## F_O in amorphous In-Ga-Zn-O (In:Ga:Zn = 3:1:2), O site, d(O–Zn) = 1.93, 1.94 Å and d(O–In) = 2.05 Å in the pristine structure, E_F = E_CBM, chemical potentials from ½F2 and ½O2
HSE06 hybrid DFT results
remark: a learned potential made the glass; not checked against measurements; one site in one model; in a larger cell the conduction band may take its electrons
formation energy in charge state -1: 0.82 eV

## amorphous oxide of Ga and Zn in the atomic ratio 1:2, Zn atom (bonded to 5 O; to 4 O without the defect; 2.42 Å from the defect) at an O vacancy holding two H (charge 0; as two H on metals; the missing O was bonded to 2 Ga and 1 Zn; nearest metals Ga at 1.8 Å, Zn at 2.0 Å, Zn at 2.5 Å, Zn at 2.6 Å and Zn at 3.5 Å)
r2SCAN meta-GGA results
remark: such values missed their lab check; a learned potential made the glass; includes a lasting rearrangement of the glass
QCC C_Q for Zn-67: -13.7 MHz
asymmetry parameter of the nuclear quadrupole interaction: 0.66

## clean (110) facet of W, HfI4 adsorbed on a full inhibitor layer of 3-hexyne (bound by hexyne → C6H9* + ½ H2; 3.4 per nm²), less one molecule per cell,, 10 Pa gas pressure, 1.48 nm² cell
transition-state theory on optB88-vdW//r2SCAN+rVV10 results
remark: not checked against measurements; with estimated vibrations
log10(θ) at adsorption-desorption equilibrium for the intact molecule, 250 °C, reactions ignored: -6.3

## CH3CHCH2* on Si-terminated t-WSi2(112)
detailed balance with unit sticking on r2SCAN+rVV10//rev-vdW-DF2 results
remark: the same calculation in rev-vdW-DF2 missed its lab check on binding energies
log10 k_des (s⁻¹) at 200 °C: 2.2
log10 k_des (s⁻¹) at 300 °C: 4.9
log10 k_des (s⁻¹) at 400 °C: 6.8

## β-Si3N4, Ge_Si-C_Si, charge +1, C1 symmetry, local vibrational mode: the 2nd highest of 2
r2SCAN meta-GGA results
harmonic vibrational frequency shift on substituting ¹³C for the defect's ¹²C: -29.4 cm^-1

## free pair of neutral molybdenum and lutetium atoms, ΔE = E_pair − ΣE_atom, lowest electronic state identified
scalar-relativistic ωB97M-V results
remark: not checked against measurements
interatomic potential at 0.8 Å: 585.3 eV
interatomic potential at 0.9 Å: 348.2 eV
interatomic potential at 1 Å: 209.0 eV
interatomic potential at 1.1 Å: 127.3 eV
interatomic potential at 1.2 Å: 78.48 eV
interatomic potential at 1.3 Å: 48.58 eV

## molybdenum incorporated substitutionally at one lattice site 1.9 Å into ferromagnetic cobalt from its (0001) surface
r2SCAN+rVV10 on rescaled rev-vdW-DF2 geometries results
remark: the same calculation in rev-vdW-DF2 missed its lab check on pure metals
Mo-on-Co substitutional formation energy E_form with chemical potentials from the elemental solids (Co ferromagnetic): 1.26 eV
E_seg (vs. equivalent site 4.0 Å deep, negative when this site is preferred): 0.04 eV

## reduced-density amorphous InGaZnO4 (ρ = 5.53 g cm⁻³), In atom (bonded to 6 O; 3.47 Å from the defect) at interstitial H (charge +1; as a hydroxyl; nearest metals Ga at 2.4 Å, Ga at 2.6 Å, Zn at 2.6 Å, Zn at 2.9 Å and Ga at 3.0 Å)
HSE06 on r2SCAN geometries results
remark: such values missed their lab check, which had only other elements; a learned potential made the glass; the sign means little, as η is near 1
nuclear quadrupole interaction constant C_Q(¹¹⁵In): 188 MHz

## C2H4(ads) on Ru(0001)
rev-vdW-DF2 results
zero-point energy change on adsorption (ΔZPE): -0.01 eV
q_ads (Bader): -0.32 e
work-function difference between the surface with and without the adsorbate, one adsorbate per 1.02 nm²: -0.58 eV
wavenumber of the stiffest harmonic adsorbate mode: 3042 cm^-1

## β-phase ZrF4(100) with a single added ZrF4 unit, added Zr atom (originally bonded to 6 F) carrying 2 Cl (the surface has 2 F fewer), 1.54 nm² surface cell
r2SCAN+rVV10 results
atoms-in-molecules (AIM) Bader charge of Zr: 2.67 e
net Bader charge of all ligands: -1.15 e
displacement of the Zr atom away from the surface: 0.01 Å
shortest Zr–surface bond length: 2.08 Å
N_b(Zr–surface), remaining: 4

## Mo in Im-3m, (5 5 -2) surface plane, off-cut from (110), not reconstructed
RPBE on rescaled PBEsol geometries results
remark: not checked against measurements
surface formation energy: 2.8 J/m2

## regular Si-O bond near the interface of nitrided SiO2 on 4H-SiC(11-20), 0.7 Å into the amorphous SiO2 from interface 1, total charge 0, reaction: Si-O + HF → Si-F + H-O
HSE06 hybrid DFT results
remark: one path at one site in one model; an end point may not be fully relaxed; not checked against measurements
IS energy referenced to the separated reactants, neutral site and gas-phase HF: 0.17 eV
saddle-point energy relative to the neutral site and HF at infinite separation: 1.28 eV

## amorphous oxide of In and Zn in the atomic ratio 1:1, O atom (bonded to 1 In and 3 Zn; 2.71 Å from the defect) at an O vacancy (charge +2; the missing O was bonded to 3 In; nearest metals In at 1.9 Å, In at 2.1 Å, In at 2.6 Å, Zn at 2.9 Å and Zn at 3.3 Å)
LAK on r2SCAN geometries results
remark: such values missed their lab check; a learned potential made the glass
¹⁷O quadrupolar coupling constant C_Q: -2.03 MHz

## monoclinic Ga2O3, Cl_O-C_O, q = +1, 3-fold coordinated O site, host O–Ga bond lengths 1.84–1.94 Å
r2SCAN meta-GGA results
remark: such values missed their lab check
O 1s binding energy shift relative to defect-free bulk in the initial-state approximation (single atom 2.3 Å from the defect centre): 0.22 eV
O 1s binding energy shift relative to defect-free bulk in the initial-state approximation (single atom 2.8 Å from the defect centre): 0.67 eV
O 1s binding energy shift relative to defect-free bulk in the initial-state approximation (single atom 2.9 Å from the defect centre): 0.39 eV
O 1s binding energy shift relative to defect-free bulk in the initial-state approximation (single atom 3.0 Å from the defect centre): 2.48 eV
O 1s binding energy shift relative to defect-free bulk in the initial-state approximation (single atom 3.2 Å from the defect centre): 0.32 eV
O 1s binding energy shift relative to defect-free bulk in the initial-state approximation (single atom 3.6 Å from the defect centre): 0.55 eV

## SiO2(101) (α-cristobalite, 4.9 single silanols/nm²), band of the bend of OH bonded to Si (mixed with the Si-O stretch of OH bonded to Si; 2 modes per cell) at the reacting site before the step O-HfCl3* + NH3 → O-HfCl2(NH2)* + HCl (earlier: HfCl4 binds at O-H and loses Cl as HCl), cell area 1.6 nm²
rev-vdW-DF2 results
remark: such values missed their lab check in r2SCAN+rVV10
intensity-weighted average harmonic wavenumber: 891 cm^-1

## Al2O3 on In0.5Ga0.5As(110), model's 37 Al atoms bonded to four O in the amorphous Al2O3 in a stack
PBEsol on HSE06 geometries results
remark: atoms' shifts narrowly missed their lab check; one small model of the interface; the alloy is an ordered stand-in; the frozen core made Al's shifts 12% off in test molecules
mean initial-state Al 2p binding energy shift relative to the average in the amorphous Al2O3 interior: -0.09 eV
lower end of the range of initial-state Al 2p binding energy shifts from the average line inside the amorphous Al2O3: -1.21 eV
highest initial-state Al 2p binding energy shift with respect to the average inside the a-Al2O3: 0.50 eV

## germanium–hydrogen bond cleavage by HF in aqueous media for germanium modeled as a Ge(GeH3)(OH)2–H cluster, 3 additional explicit water molecules, 1 M etchant, associative mechanism
ωB97M-V/SMD//B3LYP-D4 results
remark: this method missed its lab check
electronic energy of the reactant complex relative to the isolated reactants: -36.0 kJ mol⁻¹
electronic energy of the first saddle point (Ge–F bond making with 2 H transfers) relative to the separated-reactant asymptote: 5.1 kJ mol⁻¹
electronic energy of the intermediate adduct with respect to the isolated reactants: -6.0 kJ mol⁻¹
electronic energy of the second transition state (Ge–H bond breaking with hydrogen transfer) with respect to the isolated reactants: 66.6 kJ mol⁻¹
E_el(product complex) − E_el(separated reactants): -49.8 kJ mol⁻¹

## silicon (100) surface, 2×1 dimer reconstruction, with one chlorine atom on each dimer atom, reaction MoO2Cl2 → MoOCl* + O* + Cl* (in which further bonds part too, opening one of the surface's Si-Si bonds, with one of its O inserted into a bond of the surface), 1.18 nm² supercell
HSE06-D3(BJ)//r2SCAN+rVV10 results
remark: not checked against measurements; other bonds change too
E(adsorbed products) − E(separated reactants): 0.53 eV

## gaseous In(NH3), name: ammineindium
ωB97X-D3(BJ) results
distance between In and N: 2.648 Å

## W substituting for Al at the Σ5 (310)[001] symmetric tilt grain boundary in CsCl-type RuAl, 1.18 solute atoms per nm²
r2SCAN meta-GGA results
remark: not checked against measurements; the solute's site lies off the boundary plane
minimum E_seg with respect to an equivalent bulk RuAl site (negative if bound): 0.47 eV

## aqueous conversion of [Mn(C6H5O7)(H2O)4]⁻ (octahedral, sextet, ligand bound by 2 carboxyl O, protonated at alcohol O) to [Mn(C6H5O7)(H2O)3]⁻ (octahedral, sextet, ligand bound by 1 alcohol OH and 2 carboxyl O, protonated at coordinated alcohol O), balanced by liquid water; ligand, in any protonation state: citrate
ωB97M-V/SMD//B3LYP-D4 with 12 explicit outer waters and a learned potential's vibrations results
remark: not checked against measurements; unsure by about 10 kJ/mol
standard free energy change ΔG° at 25 °C: 9.0 kJ mol⁻¹

## HfN in Fm-3m, Na migration by the interstitial mechanism
r2SCAN meta-GGA results
remark: not checked against measurements
migration energy for three-dimensional diffusion: 1.29 eV
dissolution energy of Na at the rate-limiting saddle point (reference: bulk sodium): 10.94 eV

## (30-31) twin–matrix interface in WC-type WC
DFT (PBEsol) results
remark: not checked against measurements
excess energy of the grain boundary per unit area: 3.314 J/m2

## amorphous indium gallium zinc oxide with an atomic ratio of In:Ga:Zn = 2:1:2, In atom (bonded to 5 O; 3.43 Å from the defect) at an O vacancy holding two H (charge 0; as two H on metals; the missing O was bonded to 2 In, 1 Ga and 1 Zn; nearest metals Zn at 1.9 Å, In at 2.2 Å, Ga at 2.3 Å, In at 2.6 Å and Zn at 3.1 Å)
HSE06 on r2SCAN geometries results
remark: such values missed their lab check, which had only other elements; a learned potential made the glass; includes a lasting rearrangement of the glass
nuclear quadrupole interaction constant C_Q(¹¹⁵In): 325 MHz